First-principles data

Crystal	Symmetry	System	Functional	Result
yttrium rhodium boride (YRh₃B)	Pm-3m	same cell size and shape as LaRh₃B	PBE	avg. NN distance rNN 2.317 Å; mean distance d_avg of the 12 nearest atoms from the Y site 3.026 Å
Ge₂Si	Fm-3m	same cell size and shape as Ni₂Si	PBE	avg. NN distance rNN 2.303 Å; mean distance d_avg of the 4 nearest atoms from the Ge site 2.303 Å